DFT results

transition-state theory on optB88-vdW//r²SCAN+rVV10 gives MoO2Cl2 adsorbed on a full inhibitor layer of bis(dimethylamino)dimethylsilane (bound by SiMe2(NMe2)2 + H* → SiC4H12N* + C2H7N; 1.7 per nm²) on amorphous HfO2 film surface with an areal OH density of 6.7/nm² (supercell area 1.19 nm², p_gas = 10 Pa) (remark: not checked against measurements; one patch of a glass that a learned potential made; with estimated vibrations) a log10(θ) at adsorption-desorption equilibrium for the intact molecule, 400 °C, reactions ignored of -1.9.

transition-state theory on r²SCAN+rVV10 gives dicarbonyl(methylcyclopentadienyl)(nitrosyl)molybdenum adsorbed on a full inhibitor layer of bis(dimethylamino)dimethylsilane (bound by SiMe2(NMe2)2 → SiC4H12N* + C2H6N*; 1.1 per nm²) on bare TiN(100) (1.78 nm² cell, gas at 10 Pa) (remark: not checked against measurements; it binds more strongly between the inhibitors; with estimated vibrations) a log10(θ) at adsorption-desorption equilibrium for the intact molecule, 250 °C, reactions ignored of -1.7.

transition-state theory on r²SCAN+rVV10 gives H2O adsorbed on a full inhibitor layer of (diethylamino)trimethylsilane (bound by SiMe3(NEt2) → SiC7H18N* + ½ H2; 1.9 per nm²) on bare Ru(0001) (1.57 nm² cell, gas at 10 Pa) (remark: this method missed its lab check on layers' densities and losses; includes a rearrangement of the surface) a log10(θ) at adsorption-desorption equilibrium for the intact molecule, 250 °C, reactions ignored of -10.0.

transition-state theory on ωB97M-V//r²SCAN+rVV10 predicts that H2 adsorbed on methylated amorphous SiO2 (a model of SiOCH), with 2.8 Si-CH3 and 1.4 OH per nm², carrying the product of O-H* + MoCp2H2 → O-MoH2(C5H5)* + CpH (supercell area 1.45 nm², p_gas = 10 Pa) (remark: not checked against measurements; one patch of a glass that a learned potential made; the slab may have a lower form) has a log10(θ) at adsorption-desorption equilibrium for the intact molecule, 250 °C, reactions ignored of -9.1.